First-principles data

Q: What does GW (G0W0 from HSE06) give for BaCaAgBi (F-43m)?
A: The calculated direct band gap is 0.680 eV.

Q: What does TASK give for LaBiSc2O6 (Imm2)?
A: The calculated direct band gap is 4.310 eV.